AlAsIn2Sb2 [No. 119] by LDA (remark: doubtful: the gap is so narrow that the bands may be crossed or inverted) → calculated direct gap Eg,dir 0.100 eV
AuPdTi [No. 107], (110)-plane biaxial strain: -1.5% by MS0 → density of electronic states g(E) within roughly 0.2 eV on either side of the Fermi level 0.395 states/eV per atom, average Fermi velocity 4.474 10⁵ m/s, E_strain 9.702 meV per atom, ⟨σ∥⟩ (tension positive) -6.699 GPa
MgS2Te2Zn3 [No. 5], +1.6% strain along the [100] axis, no transverse cell relaxation by HSE → average nearest-neighbor distance ⟨dNN⟩ 2.466 Å, shortest Te–neighbor distance in the first coordination shell 2.645 Å, longest center-to-vertex distance in the Te coordination polyhedron 2.780 Å
Fe5Ga [No. 65], (001)-plane biaxial strain: -0.8% by r²SCAN (remark: without LO-TO splitting) → highest phonon wavenumber at q = 0 (without LO–TO splitting) 306 cm^-1
ZnHgSeTe [P3m1], +3% biaxial strain in the (001) plane by GGA-PBEsol (remark: without LO-TO splitting) → highest phonon wavenumber at q = 0 (without LO–TO splitting) 210 cm^-1
Mg2Zn3O5 [R-3m] by GGA-PBEsol (remark: without LO-TO splitting) → highest phonon wavenumber at q = 0 (without LO–TO splitting) 628 cm^-1
GeSi [No. 156] by r²SCAN → volume 21.3 Å^3/atom
AuInSe2 [No. 160] by PET-MAD-S 1.6 (machine-learned potential) (remark: without LO-TO splitting) → highest phonon wavenumber at q = 0 (without LO–TO splitting) 162 cm^-1
Co2Y3Zn [No. 123] by HISS → density of electronic states g(E) within roughly 0.2 eV on either side of the Fermi level 0.487 states/eV per atom, spin polarization near the Fermi level 21.85 %, max. atomic spin moment ms 1.673 μ_B
BrIS2V [No. 2] by r2SCAN+D3(BJ) (remark: without LO-TO splitting) → highest phonon wavenumber at q = 0 (without LO–TO splitting) 614 cm^-1
AuBiKRb [No. 40] by r2SCAN+D3(BJ)-ATM → low-frequency dielectric constant 13.0
Hf2TiTe6 [P-3m1] by HSE12s+SOC → density of electronic states g(E) within roughly 0.2 eV on either side of the Fermi level 0.218 states/eV per atom
CdYAsSe [R3m] by r2SCAN+rVV10 → E_f -0.98 eV atom⁻¹
Al2As2In3P3 [No. 160], under 3 GPa by r²SCAN → minimum optical phonon frequency ω_min at the Γ point (imaginary modes negative) 36.54 cm^-1
nickel oxide (NiO) [No. 166], ε_[1-100] = -3%, uniaxial by rigid-ion Morse (force field) → highest Γ-point phonon frequency of the simulation cell 734.7 cm^-1, E_strain 7.810 meV per atom, uniaxial stress σ (positive in tension) -9.050 GPa
MoN2Zn [No. 194], +1.5% (10-10) biaxial strain, out-of-plane dimension fixed by LDA → calculated band gap 0.15 eV